Simulation summary

Crystal; Space group; Case; Functional; Remark; Result
Ta8Mo; I4/mmm, tetragonal; -; PET-MAD-S 1.6 (machine-learned potential); -; cell volume per atom 17.9 Å3/atom
Sc2Zr3N4; P-3m1, trigonal; Ti on the Sc site (Ti_Sc), 1 out of 8; DFT (PBEsol); doubtful; net spin magnetization integrated over the cell 1.444 μB
Au2GeBi2; P-1, triclinic; -; SevenNet-l3i5 (machine-learned potential); -; cell volume per atom 24.7 Å3/atom
KAg2PSe4; I-42m; (100) surface, 3.4 Å film; HISS; -; theoretical E_gap 3.22 eV
La3YNi4O10; Pm, monoclinic; -; hybrid DFT (HSE06); -; K0 143 GPa
chalcopyrite silver gallium ditelluride; -; Se on the Ga site (Se_Ga), 1 out of 8; DFT (r2SCAN); -; "net spin magnetization integrated over the cell 1 μB; highest spin magnetic moment among all atomic sites 0.230 μB"
Ta3Mo8; C2/m, monoclinic; (100) slab, 11.3 Å thick film; DFT (PBEsol); -; DOS within ~0.2 eV of EF 0.809 states/eV per atom
Cu2ZnSnS4; I-4; Te substituting for Zn, 1 in 4; DFT (r2SCAN); -; "theoretical largest Eg near the Fermi energy 0.402 eV; theoretical ε(lowest unoccupied) − ε(highest occupied) 0.402 eV"
Pt2Fe3Si2; C2/m, monoclinic; -; DFT (PBEsol); -; E_form -0.40 eV/atom
Sc6MoO12; R-3, rhombohedral; -; hybrid DFT (HSE06); -; "unit cell dimension a 9.216 Å; lattice parameter c 8.715 Å"
MgBe2Te3; Cc, monoclinic; Au on the Be site (Au_Be) (site 1 of 2), 1 out of 12; PBEsol+D3(BJ); doubtful: the moment doesn't fit the electron count, so bands are partly filled on this k-mesh; "net spin magnetization integrated over the cell 0.780 μB; highest spin magnetic moment among all atomic sites 0.115 μB"
Sr2Ni3; Immm, orthorhombic; (100) slab, 4.2 Å thick film; BLYP; -; surface formation energy 0.95 J m-2